| Formula | Space group | Functional | Mean Bader effective charge Q$_{B}$ of Ca [e] | Mean Bader effective charge Q$_{B}$ of Ag [e] | Mean Bader effective charge Q$_{B}$ of In [e] |
|---|---|---|---|---|---|
| CaAgIn$_{4}$ | Cmcm, no. 63 | r2SCAN | 1.38 | -0.72 | -0.17 |